Ga(SO4)F (C2/c)
functional: HSE
calculated minimum direct band gap: 6.65 eV

H2 K2 S1 Se1 (Pm, No. 6)
functional: r²SCAN+rVV10
K0: 17 GPa

Ca2 In1 O2 Sc2 (I4/mmm, No. 139), (110)-oriented surface
functional: r²SCAN
WF: 2.65 eV

Mg2FeTi3N6 (C2/m)
functional: r²SCAN
largest local moment: 3.56 μ_B
magnetic polarization J: 0.00 T
magnitude of the spin polarization at the Fermi level: 0.00 %
FM stabilisation energy against the most favourable competing order: -10 meV per magnetic atom